| formula | symmetry | system | theory | remark | result |
|---|---|---|---|---|---|
| cubic Co (cobalt) | Fm-3m, No. 225 | interstitial He diffusion, spin-polarized FM, under 1 bar of He gas, solid solution treated as dilute, ignoring any compound phase | PBEsol + harmonic transition-state theory on rescaled RPBE geometries and vibrations | not checked against measurements | common logarithm of the permeability coefficient in atoms per metre per second at 100 °C -46.9; common logarithm of the permeability coefficient in atoms per metre per second at 400 °C -18.5; common logarithm of the permeability coefficient in atoms per metre per second at 800 °C -5.3 |
| hexagonal Ti (titanium) | P6_3/mmc, No. 194 | interstitial N diffusion, along the fastest axis, which lies in the (001) plane, N2 pressure of 1 bar, dilute-solution approximation, ignoring compound phases | r2SCAN + harmonic transition-state theory | this method missed its lab check on diffusivities; beyond the dilute limit, so only a formal value | common logarithm of the permeability coefficient in atoms per metre per second at 100 °C 42.2; common logarithm of the permeability coefficient in atoms per metre per second at 400 °C 31.7; common logarithm of the permeability coefficient in atoms per metre per second at 800 °C 26.9 |
| trigonal Ni2Al3 | P-3m1, No. 164 | interstitial Cl diffusion, fast-diffusion direction, which lies in the (001) plane, HCl/H2 atmosphere at 1 bar per gas, dilute-limit model excluding compound formation | RPBE + harmonic transition-state theory on rescaled r2SCAN geometries and vibrations | not checked against measurements; the lowest interstitial has a host atom off its site, which may take a high barrier to reach; in the undisturbed crystal it would dissolve less, bind to vacancies much more strongly and perhaps move faster; one hop wasn't confirmed by a DFT saddle, so a barrier may be higher; reaching this path from the most stable site may cost more | common logarithm of the permeability coefficient in atoms per metre per second at 100 °C -35.9; common logarithm of the permeability coefficient in atoms per metre per second at 400 °C -12.1; common logarithm of the permeability coefficient in atoms per metre per second at 800 °C -1.0 |
| orthorhombic ZrSi2 (zirconium disilicide) | Cmcm, No. 63 | interstitial F diffusion, parallel to [100] (fastest direction), F2 pressure of 1 bar, dilute-solution approximation, ignoring compound precipitation | PBEsol + harmonic transition-state theory on rescaled r2SCAN geometries and vibrations | not checked against measurements | common logarithm of the permeability coefficient in atoms per metre per second at 800 °C 18.4 |
| hexagonal Ti2AlC | P6_3/mmc, No. 194 | interstitial P diffusion, along the fastest axis, which lies in the (001) plane, P2 pressure of 1 bar, dilute-solution approximation, ignoring compound phases | PBEsol + harmonic transition-state theory on rescaled r2SCAN geometries and vibrations | not checked against measurements; beyond the dilute limit, so only a formal value | common logarithm of the permeability coefficient in atoms per metre per second at 100 °C 34.9; common logarithm of the permeability coefficient in atoms per metre per second at 400 °C 27.3; common logarithm of the permeability coefficient in atoms per metre per second at 800 °C 23.8 |
| cubic Mo3Si (trimolybdenum silicide) | Pm-3n, No. 223 | interstitial P diffusion, P_PH3 = P_H2 = 1 bar, hypothetical dilute solution with compound formation suppressed | RPBE + harmonic transition-state theory on rescaled r2SCAN geometries and vibrations | not checked against measurements | common logarithm of the permeability coefficient in atoms per metre per second at 100 °C -47.4; common logarithm of the permeability coefficient in atoms per metre per second at 400 °C -16.1; common logarithm of the permeability coefficient in atoms per metre per second at 800 °C -1.5 |
| cubic Ni (nickel) | Fm-3m, No. 225 | interstitial I diffusion, ferromagnetic, at rest I takes a site of Ni and pushes that atom out, under 1 bar each of HI and H2, as if the solution stayed dilute and no compound formed | PBEsol + harmonic transition-state theory on rescaled RPBE geometries and vibrations | not checked against measurements; the lowest interstitial has a host atom off its site, which may take a high barrier to reach; in the undisturbed crystal it would dissolve less, bind to vacancies more strongly and perhaps move faster; the small cell strains the interstitial, raising its energy; the small cell strains the saddle, raising its energy | common logarithm of the permeability coefficient in atoms per metre per second at 100 °C -85.6; common logarithm of the permeability coefficient in atoms per metre per second at 400 °C -39.7; common logarithm of the permeability coefficient in atoms per metre per second at 800 °C -18.3 |
| W | Pm-3n | B migration by the interstitial mechanism, under 1 bar each of B2H6 and H2, as if the solution stayed dilute and no compound formed | r2SCAN + harmonic transition-state theory | this method missed its lab check on diffusivities | common logarithm of the permeability coefficient in atoms per metre per second at 100 °C -5.8; common logarithm of the permeability coefficient in atoms per metre per second at 400 °C 9.2; common logarithm of the permeability coefficient in atoms per metre per second at 800 °C 16.2 |
| trigonal W2C (tungsten semicarbide) | P-31m, No. 162 | interstitial O diffusion, along the fastest axis, which lies in the (001) plane, O2 pressure of 1 bar, dilute-solution approximation, ignoring compound phases | r2SCAN + harmonic transition-state theory | not checked against measurements; beyond the dilute limit, so only a formal value | common logarithm of the permeability coefficient in atoms per metre per second at 100 °C 9.3; common logarithm of the permeability coefficient in atoms per metre per second at 400 °C 12.8 |
| Ni3Al | Pm-3m | P migration by the interstitial mechanism, on the way P takes a site of Ni and pushes that atom out, under 1 bar of P2, as if the solution stayed dilute and no compound formed | r2SCAN+rVV10 + harmonic transition-state theory on rescaled r2SCAN geometries and vibrations | not checked against measurements; run without spin, though r2SCAN would give the crystal moments; beyond the dilute limit, so only a formal value | common logarithm of the permeability coefficient in atoms per metre per second at 100 °C 2.4; common logarithm of the permeability coefficient in atoms per metre per second at 400 °C 9.2 |
| hexagonal HfB2 (hafnium diboride) | P6/mmm, No. 191 | interstitial O diffusion, parallel to [001] (fastest direction), O2 pressure of 1 bar, dilute-solution approximation, ignoring compound precipitation | r2SCAN + harmonic transition-state theory | not checked against measurements | common logarithm of the permeability coefficient in atoms per metre per second at 100 °C -21.6; common logarithm of the permeability coefficient in atoms per metre per second at 400 °C -3.9; common logarithm of the permeability coefficient in atoms per metre per second at 800 °C 4.3 |
| CoSi | P213 | S migration by the interstitial mechanism, under 1 bar of S2, as if the solution stayed dilute and no compound formed | PBEsol + harmonic transition-state theory on rescaled r2SCAN geometries and vibrations | not checked against measurements; the small cell strains the interstitial, raising its energy; the small cell strains the saddle, raising its energy | common logarithm of the permeability coefficient in atoms per metre per second at 100 °C -66.7; common logarithm of the permeability coefficient in atoms per metre per second at 400 °C -29.7; common logarithm of the permeability coefficient in atoms per metre per second at 800 °C -12.5 |
| cubic AuAl2 (purple gold) | Fm-3m, No. 225 | interstitial S diffusion, S on the Au sublattice in equilibrium, displaced Au ejected, ambient 1 bar of S2, dilute-limit, compound formation neglected | PBEsol + harmonic transition-state theory on rescaled r2SCAN geometries and vibrations | not checked against measurements; the lowest interstitial has a host atom off its site, which may take a high barrier to reach; in the undisturbed crystal it would dissolve less, bind to vacancies more strongly and perhaps move faster | common logarithm of the permeability coefficient in atoms per metre per second at 100 °C -2.6; common logarithm of the permeability coefficient in atoms per metre per second at 400 °C 7.0; common logarithm of the permeability coefficient in atoms per metre per second at 800 °C 11.4 |